Within r2SCAN+rVV10, the (0 1 2) face of cesium lithium niobium telluride (Cs<sub>2</sub>LiNbTe<sub>4</sub>) (Fddd, #70) is found to have a surface energy σ of 0.22 J m-2.
Within r²SCAN, a Ba<sub>2</sub>CaGe<sub>2</sub>N<sub>2</sub>(1 0 -1) slab (P2<sub>1</sub>/m, #11) is found to have a surface energy σ of 0.75 J m-2.
Within r2SCAN+U, the (01-12) surface of YMoF6 (R-3) is found to have a surface energy σ of 0.70 J m-2.
Within r²SCAN, an intermetallic YRh<sub>5</sub>(21-31) slab (P6/mmm, #191) is found to have a surface energy σ of 2.00 J m-2.
a double perovskite Ca<sub>2</sub>AlTaO<sub>6</sub>(1 1 1) slab was studied in r²SCAN, where its surface energy σ equals 1.60 J m-2.
Within r2SCAN+rVV10, the (101) surface of NaZn2InTe4 (I-42m) is found to have a surface energy σ of 0.36 J m-2.
Within r²SCAN, the (1 0 0) face of strontium platinum zinc silicide (Sr<sub>2</sub>Pt<sub>4</sub>ZnSi<sub>3</sub>) (P-4m2, #115) is found to have a surface energy σ of 1.00 J m-2.
Within LDA, the (101) surface of Li3Sr3Ni4N4 (Immm) (no spin) is found to have a surface energy σ of 0.99 J m-2.
Within r²SCAN, the (1 3 1) face of samarium zinc antimonide (SmZnSb<sub>2</sub>) (C222<sub>1</sub>, #20) is found to have a surface energy σ of 0.47 J m-2.
The (2 0 1) face of titanium vanadium carbide (Ti<sub>2</sub>V<sub>3</sub>C<sub>4</sub>) (C2/m, #12) was studied in r²SCAN, where its surface energy σ equals 2.38 J m-2.
an intermetallic Fe<sub>7</sub>GaAl<sub>4</sub>(10-13) slab (P-3m1, #164) was studied in r²SCAN, where its surface energy σ equals 1.90 J m-2.
The (1 1 -1) face of lanthanum copper selenide (LaCuSe<sub>2</sub>) (P2<sub>1</sub>/c, #14) was studied in r²SCAN, where its surface energy σ equals 0.40 J m-2.
Within r²SCAN, the (1 1 2) face of molybdenum boride (Mo<sub>5</sub>B<sub>3</sub>) (I4/mcm, #140) is found to have a surface energy σ of 3.04 J m-2.
an intermetallic HfIrZn(1 0 2) slab (Pnma, #62) was studied in r²SCAN, where its surface energy σ equals 1.73 J m-2.
a K<sub>3</sub>SbSe<sub>4</sub>(11-20) slab (R3c, #161) was studied in r²SCAN, where its surface energy σ equals 0.23 J m-2.
a Mg<sub>2</sub>GaSbO<sub>6</sub>(10-17) slab (R3, #146) was studied in r²SCAN (remark: may be polar), where its surface energy σ equals 1.61 J m-2.